DFT results

Within r2SCAN, ZnPt<sub>2</sub>La<sub>3</sub>Mg<sub>3</sub> in P-62m is found to have an average volume per atom of 23.9 Å^3/atom.